Simulation summary

Pd5Al3 [#65] was studied in PBEsol+DMFT, where its largest persistent d-electron local moment in the paramagnet equals 0.015 μ_B, its largest unscreened (instantaneous) d-shell local moment equals 0.690 μ_B and its mass enhancement m*/m equals 1.019.
Within LDA, SiGe [R3] (at 7.5 GPa) is found to have a near-Fermi-level density of states (DOS, window half-width ≈ 0.2 eV) of 0.163 states/eV per atom.
CsRb2Au3Bi2 [#166] was studied in HISS+SOC, where its calculated smallest direct gap equals 1.703 eV.
Within PET-MAD-S 1.6 (machine-learned potential), NiPdAg2O4 [#10] ((001) in-plane biaxial strain of -1%) is found to have a volume of 12.4 Å^3/atom.
Within optB88-vdW, Fe7Al2 [P-3m1] (+3.6% biaxial strain in the (0001) plane) is found to have a near-Fermi-level density of states (DOS, window half-width ≈ 0.2 eV) of 0.750 states/eV per atom, a spin polarization near the Fermi level of -25.01 % and a maximum site-projected spin moment of 2.423 μ_B.
Within r2SCAN, Ba2Mg2Al5Ga [#21] is found to have an E_f of -0.25 eV/atom.
Ti2Fe3P2 [#160] was studied in TASK, where its orientationally averaged effective hole mass (harmonic average) equals 0.572 m_0.
Within r2SCAN, K2AlGaTe4 [#121] is found to have an ε_s of 9.4.
InAl3As4 [#38] (with the lattice vectors of InAl3P4) was studied in LDA, where its calculated band gap equals 1.01 eV.
BaSrPt2Ge6 [#38] was studied in vdW-DF-cx, where its near-Fermi-level density of states (DOS, window half-width ≈ 0.4 eV) equals 0.333 states/eV per atom.
Within HSE06, ScAgTe2 [#113] is found to have a calculated band gap of 1.05 eV.
HfIn3N4 [#221] ((110) in-plane biaxial strain of +1.6%, no out-of-plane cell relaxation) was studied in MACE-MPA-0 (machine-learned potential), where its E(ε) − E(0) equals 7.034 meV/atom and its average in-plane stress (tensile positive) equals 5.213 GPa.
Cs2CdS2 [#72] was studied in PBEsol, where its softest optical mode frequency at q = 0 (negative if unstable) equals 41.39 cm⁻¹, its one-third of the trace of the high-frequency dielectric tensor equals 4.207 and its static refractive index n(0) averaged over directions equals 2.051.
Within r²SCANh, ScCd3AlO6 [#160] is found to have a volume of 13.2 Å^3/atom.
Within r2SCAN, ScCu2NiB [#123] is found to have a mass per unit volume of 6.455 g/cm^3, a mean distance to the closest neighbouring atom of 2.144 Å, a lattice parameter a of 3.959 Å, a length of lattice vector c of 3.964 Å and an average of the 2 shortest interatomic distances from the Cu site of 1.980 Å.
LaNbS4 [#13] was studied in r2SCAN, where its mass per unit volume equals 4.209 g/cm^3, its mean distance to the closest neighbouring atom equals 2.479 Å, its lattice parameter a equals 6.447 Å, its lattice parameter b equals 6.772 Å, its length of lattice vector c equals 6.691 Å and its conventional unit-cell parameter β equals 103.4 deg.
Cu2SnS3 [#44] ((001) in-plane biaxial strain of -2%) was studied in HSE06, where its E(ε) − E(0) equals 4.315 meV/atom and its average in-plane stress (tensile positive) equals -1.706 GPa.
RbTaOI4 [#5] was studied in SevenNet-l3i5+D3(BJ) (machine-learned potential), where its E_f equals -1.46 eV/atom.
Within DSH, Ag2HgGeS4 [#121] ((001) in-plane biaxial strain of -2%) is found to have a calculated smallest direct gap of 1.701 eV.
Cd5SSe3Te [#160] (uniaxial strain ε = -2.4% along [11-20]) was studied in r2SCAN, where its lattice parameter a equals 4.370 Å, its length of lattice vector c equals 53.75 Å, its mass per unit volume equals 5.472 g/cm^3, its mean distance to the closest neighbouring atom equals 2.636 Å, its min. S–1NN distance equals 2.533 Å and its maximum distance from S to its first-shell neighbors equals 2.613 Å.
ZrHf2S2Se4 [#156] was studied in r²SCAN+D3(BJ), where its mass per unit volume equals 6.274 g/cm^3, its mean distance to the closest neighbouring atom equals 2.618 Å, its lattice parameter a equals 3.723 Å, its length of lattice vector c equals 18.26 Å and its average of the 6 shortest interatomic distances from the Hf site equals 2.636 Å.
Au2SnSb [#166] ((11-20) in-plane biaxial strain of +0.75%) was studied in r2SCAN, where its near-Fermi-level density of states (DOS, window half-width ≈ 0.2 eV) equals 0.452 states/eV per atom, its average v_F equals 10.26 10⁵ m/s, its E(ε) − E(0) equals 0.715 meV/atom and its average in-plane stress (tensile positive) equals 0.622 GPa.
Ta2WMoC2 [#6] was studied in r2SCAN, where its e-ph coupling constant equals 0.397 and its mean free path of electrons at room temperature equals 7.735 nm.
Within r2SCAN, AlGa2NO7 [#8] is found to have an E_f of -1.62 eV/atom.